DFT results

| crystal | symmetry | experiment | functional | result |
|---|---|---|---|---|
| Dy<sub>3</sub>Mn<sub>2</sub>Si<sub>3</sub> | Cmcm, #63 | - | r2SCAN | elastic shear modulus 67 GPa; Young's modulus 161 GPa |
| MnCuZnP<sub>2</sub> | Pmmn, #59 | - | r2SCAN+rVV10 | maximum local magnetic moment 3.46 Bohr magnetons; magnetization 0.00 T; Fermi-level spin polarization magnitude 0.00 %; E(lowest non-FM order) − E(FM) -283 meV per magnetic atom |
| MgAl<sub>6</sub>P<sub>4</sub>Te<sub>4</sub> | F-43m, #216 | - | r2SCANh | theoretical minimum direct band gap 2.24 eV; theoretical E<sub>g</sub>^SOC 2.04 eV; mass density 3.58 g/cc; energy relative to the most stable decomposition products 84 meV/atom |
| Ti2SiN4 | P-42m | - | r2SCAN | enthalpy of formation -1.21 eV per atom |
| Cs<sub>5</sub>NiPt<sub>3</sub> | P-62m, #189 | - | r2SCAN | enthalpy of formation 0.10 eV per atom |
| Bi2Te3 | R-3m | formation enthalpy = -77.4 kJ/mol (298 K) | PBEsol | enthalpy of formation -0.22 eV per atom |
| LaYCrO<sub>6</sub> | P-1, #2 | - | r2SCAN | net magnetic moment μ 0.00 Bohr magnetons per atom |
| BaBe2N2 | I4/mcm | - | r2SCAN | net magnetic moment μ 0.00 Bohr magnetons per atom |